{"formula": "Nb6TiPt", "sg": "Pm-3", "xc": "SG4", "calculated electronic band gap [eV]": 0.00}
{"formula": "YInSc2N4", "sg": "P4mm", "xc": "GW (G0W0 from r2SCAN)", "calculated electronic band gap [eV]": 1.31}